Computed values

Task: estimate the DFT-PBEsol result for a substitutional Zr impurity at the Ta site in TaNbN2 in No. 44 (1 out of 9).
Answer: calculated largest gap near E_F 0.409 eV and calculated HOMO-LUMO gap 0.000 eV

Task: estimate the revPBE result for a sheet of CrSiTe3.
Answer: calculated largest gap near E_F 0.593 eV and calculated HOMO-LUMO gap 0.593 eV

Q: What does PBE+D3 give for a substitutional Se impurity at the Cl site in antiperovskite Na3OCl (1 out of 8)?
A: The calculated largest gap near E_F is 2.288 eV and the calculated HOMO-LUMO gap is 0.000 eV.

Q: What does DFT-PBEsol give for YAl3O6 in No. 12?
A: The calculated largest gap near E_F is 4.318 eV and the calculated HOMO-LUMO gap is 4.318 eV.